Computed values

amorphous SiO$_{2}$ surface with an OH density of 4.1 nm⁻², reaction O-H* + O-SiH2(NEt2)* → (O)2SiH2* + HNEt2 (later ligand exchange; following O-H* + SiH2(NEt2)2 → O-SiH2(NEt2)* + HNEt2; the grafted Si is bonded to one O of the surface), slab model with a 1.45 nm² lateral cell by transition-state theory on HSE06-D3(BJ)//r2SCAN+rVV10 (remark: r2SCAN+rVV10 missed its lab check on barriers; may be largely strain; one patch of a glass that a learned potential made) → log10 of the rate constant of crossing the barrier in s⁻¹ (100 °C) 3.9, log10 of the rate constant of crossing the barrier in s⁻¹ (200 °C) 5.7, log10 of the rate constant of crossing the barrier in s⁻¹ (300 °C) 6.9, log10 of the rate constant of crossing the barrier in s⁻¹ (400 °C) 7.7